Computed values

compound & space group & case & theory & remark & result \\
\hline
BN & F-43m & nitrogen–boron divacancy, charge +2, spin 1, about C3v symmetry, nucleus: B with 4 N at 1.52 to 1.58 Å, 1.52 Å from the atom with the most spin, mean of 6 alike & DD-PBE0 on HSE06 geometries & - & isotropic ¹¹B hyperfine coupling a -7.23 MHz; axial ¹¹B hyperfine coupling b (A∥ = a + 2b) 1.49 MHz; net spin on the atom (in its Voronoi cell) -0.001 electrons \\
Si & - & pair made of the Mn interstitial and a substitutional B impurity, charge +1, spin 5/2, about C3v symmetry, nucleus: B with 4 Si at 2.09 to 2.18 Å and 1 Mn at 2.21 Å, part of the defect, 2.21 Å from the atom with the most spin & PBEsol on HSE06 geometries & - & isotropic ¹¹B hyperfine coupling a -3.55 MHz; axial ¹¹B hyperfine coupling b (A∥ = a + 2b) 0.55 MHz; quadrupole coupling eQVzz/h of ¹¹B -0.69 MHz; net spin on the atom (in its Voronoi cell) 0.100 electrons \\
4H-CSi & P6_3mc & B interstitial, 4H polytype, charge 0, spin 1/2, about Cs symmetry, nucleus: B with 1 C at 1.39 Å and 2 Si at 1.87 to 1.90 Å, part of the defect, 1.39 Å from the atom with the most spin & PBEsol on HSE06 geometries & this charge is never the stable one & isotropic ¹¹B hyperfine coupling a -12.3 MHz; axial ¹¹B hyperfine coupling b (A∥ = a + 2b) 7.15 MHz; quadrupole coupling eQVzz/h of ¹¹B 5.02 MHz; net spin on the atom (in its Voronoi cell) 0.079 electrons \\
β-N4Si3 & - & pair made of P replacing Si and B replacing Si, charge -1, spin 1/2, about C1 symmetry, nucleus: B with 4 N at 1.59 to 1.61 Å, part of the defect, 3.04 Å from the atom with the most spin & r²SCAN on HSE06 geometries & this charge is never the stable one; in a test radical the isotropic part was over 25% off the all-electron value & isotropic ¹¹B hyperfine coupling a 74.9 MHz; axial ¹¹B hyperfine coupling b (A∥ = a + 2b) 6.25 MHz \\